First-principles data

With HSE06 + spin-orbit coupling, we obtain for n-type carriers in YAuO2 (#166) a thermopower S with 1e+18 carriers/cm³ at 900 K of -642 μV/K, a thermopower S with 1e+19 carriers/cm³ at 900 K of -445 μV/K, a thermopower S with 1e+20 carriers/cm³ at 900 K of -251 μV/K and a thermopower S with 1e+21 carriers/cm³ at 900 K of -93 μV/K. Calculations on electrons in Mg3TeSe2 (Cc) with r²SCAN + spin-orbit coupling yield a thermopower S with 1e+18 carriers/cm³ at 900 K of -472 μV/K, a thermopower S with 1e+19 carriers/cm³ at 900 K of -283 μV/K and a thermopower S with 1e+20 carriers/cm³ at 900 K of -154 μV/K. Calculations on n-type carriers in triclinic CaGe2O5 with r²SCAN + spin-orbit coupling yield a thermopower S with 1e+18 carriers/cm³ at 900 K of -506 μV/K, a thermopower S with 1e+19 carriers/cm³ at 900 K of -311 μV/K and a thermopower S with 1e+20 carriers/cm³ at 900 K of -135 μV/K. Calculations on holes in CdGa2SnAs4 (#121) with r²SCAN + spin-orbit coupling (remark: The undoped crystal's own electrons and holes change the coefficient by 10 μV/K or more up to 10¹⁹ per cm³ at 600 K and up to 10¹⁹ at 900 K, and the second set's often at heavier doping and lower temperature too. Those values, of which some even have their sign reversed, hang on the gap, and on giving electrons and holes the same relaxation time. r2SCAN usually makes a gap too narrow. HSE06 gives these bands a gap of 0.57 eV) yield a thermopower S with 1e+18 carriers/cm³ at 900 K of -78 μV/K, a thermopower S with 1e+19 carriers/cm³ at 900 K of 234 μV/K, a thermopower S with 1e+20 carriers/cm³ at 900 K of 248 μV/K and a thermopower S with 1e+21 carriers/cm³ at 900 K of 111 μV/K. Calculations on holes in CsGa7 (#166) with HSE06 + spin-orbit coupling yield a thermopower S with 1e+18 carriers/cm³ at 900 K of -48 μV/K, a thermopower S with 1e+19 carriers/cm³ at 900 K of -48 μV/K, a thermopower S with 1e+20 carriers/cm³ at 900 K of -48 μV/K and a thermopower S with 1e+21 carriers/cm³ at 900 K of 2 μV/K. Calculations on n-type carriers in BaP4Te2 (#62) with r²SCAN + spin-orbit coupling yield a thermopower S with 1e+18 carriers/cm³ at 900 K of -656 μV/K, a thermopower S with 1e+19 carriers/cm³ at 900 K of -467 μV/K, a thermopower S with 1e+20 carriers/cm³ at 900 K of -280 μV/K and a thermopower S with 1e+21 carriers/cm³ at 900 K of -131 μV/K. With DFT-HSE06, we obtain for holes in SmAlGe (#109) a thermopower S with 1e+18 carriers/cm³ at 900 K of 9 μV/K, a thermopower S with 1e+19 carriers/cm³ at 900 K of 12 μV/K, a thermopower S with 1e+20 carriers/cm³ at 900 K of 38 μV/K and a thermopower S with 1e+21 carriers/cm³ at 900 K of 80 μV/K. With r²SCAN + spin-orbit coupling, we obtain for n-type carriers in Ba2BiSbO6 (#12) a thermopower S with 1e+18 carriers/cm³ at 900 K of -643 μV/K, a thermopower S with 1e+19 carriers/cm³ at 900 K of -446 μV/K, a thermopower S with 1e+20 carriers/cm³ at 900 K of -258 μV/K and a thermopower S with 1e+21 carriers/cm³ at 900 K of -105 μV/K.